First-principles data

trigonal NaTlTcBr6 (sodium thallium technetium bromide) (P-31c) was studied in r²SCAN+rVV10 shifted to the HSE06 gap, where its calculated onset above band gap equals 0.25 eV, its onset of direct absorption at 10 per μm equals 2.40 eV, its direct absorption at 589 nm equals 0.25 per μm and its efficiency of an ideal solar cell 0.5 μm thick by direct absorption equals 17.1 %.
Cd3PI2Cl (Pm) was studied in r²SCAN+rVV10 shifted to the HSE06 gap, where its calculated onset above band gap equals 0.15 eV, its onset of direct absorption at 10 per μm equals 3.30 eV, its direct absorption at 589 nm equals 0.00 per μm and its efficiency of an ideal solar cell 0.5 μm thick by direct absorption equals 15.7 %.
monoclinic chromium vanadate (C2/m) was studied in r²SCAN+U shifted to the HSE06 gap, where its calculated onset above band gap equals 0.27 eV, its onset of direct absorption at 10 per μm equals 2.93 eV, its direct absorption at 589 nm equals 0.00 per μm and its efficiency of an ideal solar cell 0.5 μm thick by direct absorption equals 8.7 %.
trigonal Ce2AsON (P3m1) was studied in r²SCAN shifted to the HSE06 gap, where its calculated onset above band gap equals 0.18 eV, its onset of direct absorption at 10 per μm equals 1.39 eV, its direct absorption at 589 nm equals 49 per μm and its efficiency of an ideal solar cell 0.5 μm thick by direct absorption equals 26.6 %.
Within r²SCAN+rVV10 shifted to the HSE06 gap, orthorhombic SnGeSe2 (Pmc21) is found to have a calculated onset above band gap of 0.39 eV, an onset of direct absorption at 10 per μm of 2.01 eV, a direct absorption at 589 nm of 23 per μm and an efficiency of an ideal solar cell 0.5 μm thick by direct absorption of 21.2 %.
Ag4MgO6 (R-3m) was studied in r²SCAN shifted to the HSE06 gap, where its calculated onset above band gap equals 0.25 eV, its onset of direct absorption at 10 per μm equals 1.59 eV, its direct absorption at 589 nm equals 7.7 per μm and its efficiency of an ideal solar cell 0.5 μm thick by direct absorption equals 25.7 %.
hexagonal Ag2Bi2Al2S3Cl8 (P-62c) was studied in r²SCAN shifted to the HSE06 gap + spin-orbit coupling, where its calculated onset above band gap equals 0.05 eV, its onset of direct absorption at 10 per μm equals 2.81 eV, its direct absorption at 589 nm equals 1.1 per μm and its efficiency of an ideal solar cell 0.5 μm thick by direct absorption equals 19.9 %.
Within r²SCAN+U shifted to the HSE06 gap, Fe2P5O15 (Pc) is found to have a calculated onset above band gap of 2.18 eV, an onset of direct absorption at 10 per μm of 4.14 eV, a direct absorption at 589 nm of 0.00 per μm and an efficiency of an ideal solar cell 0.5 μm thick by direct absorption of 0.6 %.
trigonal Tl2PuBr6 (thallium plutonium bromide) (P-31m) was studied in r²SCAN+rVV10 shifted to the HSE06 gap, where its calculated onset above band gap equals 0.49 eV, its onset of direct absorption at 10 per μm equals 2.86 eV, its direct absorption at 589 nm equals 4.6 per μm and its efficiency of an ideal solar cell 0.5 μm thick by direct absorption equals 18.2 %.
triclinic MgMn4O8 (magnesium manganese oxide) (P-1) was studied in r²SCAN+U shifted to the HSE06 gap, where its calculated onset above band gap equals 0.28 eV, its onset of direct absorption at 10 per μm equals 4.12 eV, its direct absorption at 589 nm equals 0.00 per μm and its efficiency of an ideal solar cell 0.5 μm thick by direct absorption equals 6.6 %.
monoclinic K3YU2Te6 (potassium yttrium uranium telluride) (C2/m) was studied in r²SCAN+rVV10 shifted to the HSE06 gap, where its calculated onset above band gap equals 0.03 eV, its onset of direct absorption at 10 per μm equals 1.44 eV, its direct absorption at 589 nm equals 4.7 per μm and its efficiency of an ideal solar cell 0.5 μm thick by direct absorption equals 30.8 %.
SnI2 (P63mc) was studied in r²SCAN+rVV10 shifted to the HSE06 gap, where its calculated onset above band gap equals 0.32 eV, its onset of direct absorption at 10 per μm equals 3.08 eV, its direct absorption at 589 nm equals 0.00 per μm and its efficiency of an ideal solar cell 0.5 μm thick by direct absorption equals 10.5 %.
monoclinic Cs2PbCe2Se6 (cesium lead cerium selenide) (C2/m) was studied in r²SCAN+rVV10 shifted to the HSE06 gap, where its calculated onset above band gap equals 0.20 eV, its onset of direct absorption at 10 per μm equals 2.22 eV, its direct absorption at 589 nm equals 2.5 per μm and its efficiency of an ideal solar cell 0.5 μm thick by direct absorption equals 22.3 %.
Within r²SCAN+U shifted to the HSE06 gap, monoclinic Ba3U2PuO9 (barium uranium plutonium oxide) (Cm) is found to have a calculated onset above band gap of 0.23 eV, an onset of direct absorption at 10 per μm of 2.48 eV, a direct absorption at 589 nm of 0.029 per μm and an efficiency of an ideal solar cell 0.5 μm thick by direct absorption of 16.1 %.
rhombohedral CaBi2ScO6 (calcium bismuth scandium oxide) (R3) was studied in r²SCAN shifted to the HSE06 gap, where its calculated onset above band gap equals 0.33 eV, its onset of direct absorption at 10 per μm equals 1.62 eV, its direct absorption at 589 nm equals 0.00 per μm and its efficiency of an ideal solar cell 0.5 μm thick by direct absorption equals 13.3 %.
triclinic SrRuF6 (strontium ruthenium fluoride) (P-1) was studied in r²SCAN shifted to the HSE06 gap, where its calculated onset above band gap equals 0.05 eV, its onset of direct absorption at 10 per μm equals 5.93 eV, its direct absorption at 589 nm equals 0.00 per μm and its efficiency of an ideal solar cell 0.5 μm thick by direct absorption equals 3.4 %.
rhombohedral Rb2KAu3Sb2 (rubidium potassium gold antimonide) (R-3m) was studied in r²SCAN+rVV10 shifted to the HSE06 gap, where its calculated onset above band gap equals 0.25 eV, its onset of direct absorption at 10 per μm equals 2.17 eV, its direct absorption at 589 nm equals 7.9 per μm and its efficiency of an ideal solar cell 0.5 μm thick by direct absorption equals 22.8 %.
Within r²SCAN shifted to the HSE06 gap, monoclinic SmDy3S6 (samarium dysprosium sulfide) (P21/m) (remark: 4f levels left out) is found to have a calculated onset above band gap of 0.63 eV, an onset of direct absorption at 10 per μm of 3.70 eV, a direct absorption at 589 nm of 0.034 per μm and an efficiency of an ideal solar cell 0.5 μm thick by direct absorption of 10.0 %.
Within r²SCAN+rVV10 shifted to the HSE06 gap, RbEuSb (P4/nmm) is found to have a calculated onset above band gap of 0.02 eV, an onset of direct absorption at 10 per μm of 1.75 eV, a direct absorption at 589 nm of 13 per μm and an efficiency of an ideal solar cell 0.5 μm thick by direct absorption of 29.9 %.
Within r²SCAN shifted to the HSE06 gap, trigonal NaLi2LaAs2 (sodium lithium lanthanum arsenide) (P-3m1) is found to have a calculated onset above band gap of 0.61 eV, an onset of direct absorption at 10 per μm of 1.93 eV, a direct absorption at 589 nm of 17 per μm and an efficiency of an ideal solar cell 0.5 μm thick by direct absorption of 16.1 %.
tetragonal Rb2OsBr5Cl (I4mm) was studied in r²SCAN+rVV10 shifted to the HSE06 gap, where its calculated onset above band gap equals 1.20 eV, its onset of direct absorption at 10 per μm equals 2.66 eV, its direct absorption at 589 nm equals 0.33 per μm and its efficiency of an ideal solar cell 0.5 μm thick by direct absorption equals 7.3 %.
Within r²SCAN shifted to the HSE06 gap, LiSrP (P-6m2) is found to have a calculated onset above band gap of 0.34 eV, an onset of direct absorption at 10 per μm of 2.42 eV, a direct absorption at 589 nm of 5.9 per μm and an efficiency of an ideal solar cell 0.5 μm thick by direct absorption of 20.9 %.
Within r²SCAN shifted to the HSE06 gap, tetragonal CuHg2BS4 (I-4) is found to have a calculated onset above band gap of 0.02 eV, an onset of direct absorption at 10 per μm of 2.30 eV, a direct absorption at 589 nm of 7.7 per μm and an efficiency of an ideal solar cell 0.5 μm thick by direct absorption of 31.8 %.
Within r²SCAN+rVV10 shifted to the HSE06 gap, Pb3SnTe4 (P4/mmm) is found to have a calculated onset above band gap of 0.28 eV, an onset of direct absorption at 10 per μm of 1.31 eV, a direct absorption at 589 nm of 89 per μm and an efficiency of an ideal solar cell 0.5 μm thick by direct absorption of 18.3 %.